Computed values

- low quartz (silicon dioxide), N–H complex (N_O–H_i), q = +1, S = 1/2, approximately C1 symmetry: DD-PBE0 on HSE06 geometries net unpaired spin on all hydrogen atoms combined 0.05 electrons, net unpaired spin on all nitrogen atoms combined 0.86 electrons, net unpaired spin on all oxygen atoms combined 0.10 electrons, net unpaired spin on all silicon atoms combined -0.01 electrons
- elemental silicon, Zn–H complex (Zn_Si–H_i), q = 0, S = 1/2, approximately C1 symmetry: DD-PBE0 on HSE06 geometries (remark: probably depends on the cell's size) net unpaired spin on all hydrogen atoms combined 0.01 electrons, net unpaired spin on all silicon atoms combined 0.90 electrons, net unpaired spin on all zinc atoms combined 0.09 electrons
- baddeleyite-type hafnium dioxide, H–O complex (H_i–O_i), q = 0, S = 1/2, approximately C1 symmetry: r2SCAN on HSE06 geometries (remark: this charge is never the stable one) net unpaired spin on all hydrogen atoms combined 0.00 electrons, net unpaired spin on all hafnium atoms combined -0.02 electrons, net unpaired spin on all oxygen atoms combined 1.01 electrons
- Si2N2O in Cmc21, P on Si's site next to interstitial H, charge +1, spin 1/2, about C1 symmetry: PBEsol on HSE06 geometries (remark: this charge is never the stable one) net unpaired spin on all hydrogen atoms combined 0.82 electrons, net unpaired spin on all nitrogen atoms combined 0.11 electrons, net unpaired spin on all oxygen atoms combined 0.06 electrons, net unpaired spin on all phosphorus atoms combined 0.00 electrons, net unpaired spin on all silicon atoms combined 0.01 electrons
- beta-Si3N4 in P63/m, P on Si's site next to interstitial H, charge -1, spin 1/2, about C1 symmetry: r2SCAN on HSE06 geometries (remark: this charge is never the stable one) net unpaired spin on all hydrogen atoms combined 0.00 electrons, net unpaired spin on all nitrogen atoms combined 0.32 electrons, net unpaired spin on all phosphorus atoms combined 0.59 electrons, net unpaired spin on all silicon atoms combined 0.10 electrons
- monoclinic ZrO2 in P21/c, vacancy of O next to interstitial H, charge -2, spin 1/2, on the O site with 4 Zr at a mean 2.21 Å, about C1 symmetry: DD-PBE0 on HSE06 geometries net unpaired spin on all hydrogen atoms combined 0.02 electrons, net unpaired spin on all oxygen atoms combined 0.26 electrons, net unpaired spin on all zirconium atoms combined 0.72 electrons
- ordered Hf0.5Zr0.5O2 in Pc, vacancy–H complex (Vac_O–H_i), polar orthorhombic phase, alternating Hf/Zr (001) layers, charge state -2, S = 1/2, O site coordinated by 1 Hf and 2 Zr (average distance 2.11 Å), approximately C1 symmetry: HSE06 hybrid DFT net unpaired spin on all hydrogen atoms combined 0.12 electrons, net unpaired spin on all hafnium atoms combined 0.02 electrons, net unpaired spin on all oxygen atoms combined 0.21 electrons, net unpaired spin on all zirconium atoms combined 0.65 electrons
- hafnium orthosilicate in I4_1/amd, vacancy–H complex (Vac_Hf–H_i), q = 0, S = 1/2, approximately C1 symmetry: PBEsol on HSE06 geometries (remark: this charge is never the stable one) net unpaired spin on all hydrogen atoms combined 0.00 electrons, net unpaired spin on all hafnium atoms combined -0.01 electrons, net unpaired spin on all oxygen atoms combined 1.02 electrons, net unpaired spin on all silicon atoms combined -0.01 electrons